| compound | symmetry | case | theory | remark | result |
|---|---|---|---|---|---|
| amorphous Ga-Zn mixed oxide with a molar Ga-to-Zn ratio of 5:1 | - | Ga atom (neighbours O at 1.80, 1.81 and 1.87 Å; H at 1.67 Å; nearest metal Ga at 2.76 Å; 1.67 Å from the defect) at an O vacancy holding one H (charge +1; as H on metal; the missing O was bonded to 3 Ga; nearest metals Ga at 1.7 Å, Ga at 1.8 Å, Ga at 2.6 Å, Ga at 3.3 Å and Ga at 3.4 Å) | LAK ΔSCF on r2SCAN geometries | not checked against measurements; a learned potential made the glass; includes a lasting rearrangement of the glass; without the cell's charged background, about 0.2 eV higher per unit of positive charge | Ga 2p chemical shift in binding energy, referenced to the average of all Ga sites in the defect-free film 0.64 eV |
| m-hafnia | - | complex of a Ca-for-Hf substitution and Cu at an interstitial site (Ca_Hf–Cuᵢ), charge -1, atom: Ca with 7 O at 2.27 to 2.37 Å and 1 Cu at 2.68 Å, part of the defect | r2SCAN ΔSCF | such values missed their lab check, which had only other elements | Ca 2p binding energy minus that of calcium substituting for hafnium in charge state -2 0.22 eV; initial-state contribution to the Ca 2p core-level shift relative to substitutional Ca on the Hf site in charge state -2 0.35 eV; final-state component of the Ca 2p CLS (vs. Ca_Hf with q = -2) -0.13 eV |
| non-crystalline In–Ga–Zn oxide with [In]:[Ga]:[Zn] = 1:2:1 | - | O atom (neighbours Ga at 1.95 Å (which has 4 O), Zn at 2.07 Å (3 O), Zn at 2.09 Å (5 O), In at 2.11 Å (4 O); 2.42 Å from the defect) at an O vacancy (charge 0; the missing O was bonded to 1 In, 1 Ga and 1 Zn; nearest metals Ga at 1.6 Å, Zn at 1.8 Å, In at 2.5 Å, Zn at 3.2 Å and Ga at 3.3 Å) | r2SCAN ΔSCF | not checked against measurements; a learned potential made the glass | O 1s chemical shift in binding energy, referenced to the average of all O sites in the defect-free film 0.15 eV |
| gas-phase dissociative ionization e⁻ + Co(NH2)(cod) → Co(cod)⁺ + NH2 + 2 e⁻ | - | cod: 1,5-cyclooctadiene | B2GP-PLYP-D3(BJ)//ωB97X-D3(BJ) | not checked against measurements; spin-contaminated | 0 K thermochemical limit for the reaction 7.88 eV |
| reaction in which H₂SO₄ cleaves the Ti–N bond of Ti(OH)₃-NHTi(OH)₃, a model fragment of an oxidised titanium nitride surface, in an aqueous medium | - | 3 further explicit waters, etchant at 1 mol/L, its parts already together, a path on which the metal first binds the new group | r2SCAN-D4/SMD//B3LYP-D4 | this method missed its lab check; includes the metal's uptake of water; the metal may hold too few waters; forms with a further bridge, which can be much lower, were left out | G(reactant complex) − G(separated reactants) at 25 °C -80.0 kJ mol⁻¹; G_rel of the 1st TS (forming Ti–O bond, 25 °C, zero at separated reactants) -62.3 kJ mol⁻¹; ΔG(TS3, Ti–N cleavage) vs. separated reactants at 25 °C -67.6 kJ mol⁻¹ |
| TiSi2 | Cmcm | interstitial Mn | RPBE on r2SCAN geometries | not checked against measurements | Mn defect formation energy (reference: elemental bulk Mn) 0.59 eV |
| gas-phase dissociation GeH3(NHtBu) → GeH2(NHtBu) + H | - | - | CCSD(T)//ωB97X-D3(BJ) | not checked against measurements | ΔE_diss(0 K) 3.44 eV |
| short-circuited ZrB₂(0001)/Zn₀.₆₇Mg₀.₃₃O(0001)/ZrB₂(0001) capacitor with a wurtzite film and B-terminated electrodes | - | 8 cation planes thick, ordered alloy with zigzag chains of the rarer cation, AlB2-type ZrB2 strained to fit the film, abrupt single-domain model | PBEsol with a finer k-mesh on r2SCAN+rVV10 geometries | the same calculation in r2SCAN+rVV10 missed its lab check; carriers spilled into the film in r2SCAN+rVV10, so barriers and fields reflect a pinned band edge, not the interface; includes any change in the interface's bonding | Φ_n(P away from electrode) − Φ_n(P toward electrode) -1.95 eV |
| reaction Mo(OH)Cl₄* → MoCl₄* + OH* on Mo/Si-terminated tetragonal MoSi₂(110) | - | - | rev-vdW-DF2 | this method missed its lab check | forward activation barrier from the adsorbed reactant 0.84 eV |
| rutile germania | - | N-for-O substitution (NO), net spin 0 μB at charge +5 and 1 μB at charge +4, in a metastable form at charge +5 | HSE06 | it has rearranged away from the named sites; the same atoms are lower as another defect; an unsure charge correction; such values missed their lab check | FWHM at 0 K of the luminescence from electron capture by a centre of charge +5 0.67 eV |
| interstitial hydrogen near the Si(001)/SiO₂ interface (model 3) | - | 1.3 Å into the amorphous SiO2 from interface 1, bonded to 1 Si at charge +1, bonded to 1 Si at charge -1 | HSE06 | one site in one model; one charge is only metastable; its rebonding leaves an atom further out short of a bond; the H stays a proton, with its electrons on the stack's own atoms; this method missed its lab check; includes rebonding | charge transition level above the Si VBM for 0 → +1, at the fixed geometry of the initial charge state 0.28 eV; Franck-Condon shift in the final state of the 0 → +1 charge transition 1.17 eV; configuration-coordinate difference ΔQ between the +1 and 0 charge states 11.2 amu^½ Å |
| low quartz SiO₂(101̄0) with 7.6 vicinal silanols per square nanometre | - | etch step (*O)2SiF2 + H2O(g) → (*O)SiF2(OH) + *OH (H2O breaking the Si-O back bond; once the site has reacted with 1 HF), 1.31 nm² cell | transition-state theory on HSE06-D3(BJ)//r2SCAN+rVV10 with a CCSD(T) cluster correction | r2SCAN+rVV10 missed its lab check on barriers; a higher saddle may lie on the way | log₁₀ of the barrier-crossing rate (s⁻¹ per free site) from the gas phase at 25 °C and 1 Torr -12.0; log₁₀ of the barrier-crossing rate (s⁻¹ per free site) from the gas phase at 250 °C and 1 Torr -6.3; log₁₀ of the barrier-crossing rate (s⁻¹ per free site) from the gas phase at 600 °C and 1 Torr -3.1; base-10 logarithm of the first-order rate constant in s⁻¹ for reaction of the adsorbed reactant at 25 °C -11.6; base-10 logarithm of the first-order rate constant in s⁻¹ for reaction of the adsorbed reactant at 250 °C -1.6; base-10 logarithm of the first-order rate constant in s⁻¹ for reaction of the adsorbed reactant at 600 °C 3.7 |